formula  system  functional  remark  absolute height of the 1st of 2 peaks in the oxygen K-edge absorption spectrum [Mb]  oxygen K-edge photoabsorption cross section at peak 2 of 2 [Mb]
non-crystalline InGaZnO4 formed by cooling at 270 kelvin per picosecond  O atom (neighbours Ga at 1.86 Å (which has 4 O), Zn at 2.05 Å (5 O), Ga at 2.06 Å (3 O), In at 2.36 Å (5 O); 2.63 Å from the defect) at an O vacancy (charge 0; the missing O was bonded to 2 In, 1 Ga and 1 Zn; nearest metals Ga at 1.5 Å, Zn at 2.2 Å, In at 2.3 Å, In at 2.8 Å and Ga at 3.3 Å), 1 eV broadening, energy scale calibrated to ZnO's measured peak  LAK with a full core hole on r2SCAN geometries  not checked against measurements; a learned potential made the glass  0.99  0.65